Simulation summary

Crystal; Case; Functional; Remark; Result
clean TiN (100) facet; "reaction [C2H6N]* + RuCpEt(CO)2 → [C2H6N]Ru(C5H5)Et(CO)* + CO (RuCpEt(CO)2 = dicarbonyl(cyclopentadienyl)(ethyl)ruthenium) at a full inhibitor layer of bis(dimethylamino)dimethylsilane (bound by SiMe2(NMe2)2 → SiC4H12N* + C2H6N*; 1.1 per nm²), less one molecule per cell,, surface cell area 1.78 nm², p = 10 Pa"; transition-state theory on optB88-vdW//r2SCAN+rVV10; "not checked against measurements; an unconfirmed saddle; with estimated vibrations"; "log10(r_net / s⁻¹) per site at 150 °C, competing reactions neglected -16.0; log10(r_net / s⁻¹) per site at 250 °C, competing reactions neglected -13.3; log10(r_net / s⁻¹) per site at 350 °C, competing reactions neglected -11.5"
clean ruthenium (0001) surface; "reaction AlH3(NMe3) → AlH2(NMe3)* + H* (AlH3(NMe3) = trihydrido(trimethylamine)aluminium) at a full inhibitor layer of butanethiol (bound by BuSH → C4H9S* + ½ H2; 5.7 per nm²), less one molecule per cell,, surface cell area 1.57 nm², p = 10 Pa"; transition-state theory on r2SCAN+rVV10; "not checked against measurements; from a constrained structure, not a true saddle; other bonds change too; the top may be a constrained point on the way into the layer; with estimated vibrations"; "log10(r_net / s⁻¹) per site at 150 °C, competing reactions neglected -1.9; log10(r_net / s⁻¹) per site at 250 °C, competing reactions neglected -1.6; log10(r_net / s⁻¹) per site at 350 °C, competing reactions neglected -1.4"
hydroxylated monoclinic HfO₂(1̄11) slab with a terminal OH density of 2.3 nm⁻² and a bridging OH density of 2.3 nm⁻²; "reaction Ru(tmm)(CO)3 → Ru(tmm)(CO)2* + CO (Ru(tmm)(CO)3 = tricarbonyl(trimethylenemethane)ruthenium) at a full inhibitor layer of (dimethylamino)trimethylsilane (bound by SiMe3(NMe2) + H* → SiC3H9* + C2H7N; 3.1 per nm²), surface cell area 1.31 nm², p = 10 Pa"; transition-state theory on optB88-vdW//r2SCAN+rVV10; "not checked against measurements; from a constrained structure, not a true saddle; the final products' energy is unknown; with estimated vibrations"; "log10(r_net / s⁻¹) per site at 150 °C, competing reactions neglected -53.1; log10(r_net / s⁻¹) per site at 250 °C, competing reactions neglected -43.1; log10(r_net / s⁻¹) per site at 350 °C, competing reactions neglected -36.3"
a-SiO₂ (4.1 OH/nm²); reaction AlHMe2 → AlC2H6* + H* (AlHMe2 = hydridodimethylaluminium), surface cell area 1.45 nm², p = 10 Pa; transition-state theory on HSE06-D3(BJ)//r2SCAN+rVV10; "r2SCAN+rVV10 missed its lab check on sticking probabilities; one patch of a glass that a learned potential made; the slab has a lower form; with estimated vibrations"; "log10(r_net / s⁻¹) per site at 150 °C, competing reactions neglected -0.9; log10(r_net / s⁻¹) per site at 250 °C, competing reactions neglected 0.2; log10(r_net / s⁻¹) per site at 350 °C, competing reactions neglected 0.0; log10(r_net / s⁻¹) per site at 450 °C, competing reactions neglected -0.3"
bare W(110); "reaction [C4H12NSi]* + MoCp2H2 → H* + [C4H12NSi]MoH(C5H5)2* (MoCp2H2 = bis(cyclopentadienyl)dihydridomolybdenum) at a full inhibitor layer of bis(dimethylamino)dimethylsilane (bound by SiMe2(NMe2)2 → SiC4H12N* + C2H6N*; 1.3 per nm²), 1.48 nm² cell, gas at 10 Pa"; transition-state theory on r2SCAN+rVV10; "not checked against measurements; from a constrained structure, not a true saddle; other bonds change too; with estimated vibrations"; "log10(r_net / s⁻¹) per site at 150 °C, competing reactions neglected -21.1; log10(r_net / s⁻¹) per site at 250 °C, competing reactions neglected -17.2; log10(r_net / s⁻¹) per site at 350 °C, competing reactions neglected -14.6"
a-Al₂O₃ (7.2 OH/nm²); "reaction [C6H5N]H* + ZnEt2 → [C6H5N]ZnEt* + C2H6 (ZnEt2 = diethylzinc) at a full inhibitor layer of aniline (bound by aniline + OH* → C6H6N* + H2O; 4.5 per nm²), less one molecule per cell,, surface cell area 1.11 nm², p = 10 Pa"; transition-state theory on optB88-vdW//r2SCAN+rVV10; "not checked against measurements; an unconfirmed saddle; crowded by its periodic images; one patch of a glass that a learned potential made; the separated products may be too high; the slab has a lower form; with estimated vibrations"; "log10(r_net / s⁻¹) per site at 150 °C, competing reactions neglected -12.1; log10(r_net / s⁻¹) per site at 250 °C, competing reactions neglected -10.2; log10(r_net / s⁻¹) per site at 350 °C, competing reactions neglected -8.8"
wurtzite ZnO(0001) surface hydroxylated with 5.6 OH/nm² at bridging sites; "reaction HfCl4 → HfCl3* + Cl* at a full inhibitor layer of (dimethylamino)trimethylsilane (bound by SiMe3(NMe2) + H* → SiC3H9* + C2H7N; 2.8 per nm²), less one molecule per cell,, surface cell area 1.44 nm², p = 10 Pa"; transition-state theory on HSE06-D3(BJ)//r2SCAN+rVV10; "not checked against measurements; the polar slab has an unscreened field; the product can fall back, so it assumes a further step that takes 1 s; with estimated vibrations"; "log10(r_net / s⁻¹) per site at 150 °C, competing reactions neglected -4.9; log10(r_net / s⁻¹) per site at 250 °C, competing reactions neglected -3.8; log10(r_net / s⁻¹) per site at 350 °C, competing reactions neglected -3.1"
2×1 reconstruction of Si(100) with one NH₂ and one H coadsorbed on each dimer and NH₂ at the same end of every dimer in a row; reaction N-H* + MoCl5 → N-MoCl4* + HCl, surface cell area 1.18 nm², p = 10 Pa; transition-state theory on rev-vdW-DF2//r2SCAN+rVV10; "this method missed its lab check on sticking probabilities; a higher saddle may lie on the way; includes a rearrangement of the surface; other bonds change too; the adsorbed by-product has given its proton to another atom; the adsorbed molecule has a nearly broken bond; the saddle covers only part of the step; the saddle may be that of another motion"; "log10(r_net / s⁻¹) per site at 150 °C, competing reactions neglected 4.1; log10(r_net / s⁻¹) per site at 250 °C, competing reactions neglected 4.1; log10(r_net / s⁻¹) per site at 350 °C, competing reactions neglected 4.1; log10(r_net / s⁻¹) per site at 450 °C, competing reactions neglected 4.1"